Zn2SeS (space group Cm); SevenNet-0 (machine-learned potential); mixing enthalpy with respect to P63mc ZnSe and P63mc ZnS: 10.87 meV per atom
Zn4SeS3 (space group Cm); LDA; mixing enthalpy with respect to P63mc ZnSe and P63mc ZnS: 9.034 meV per atom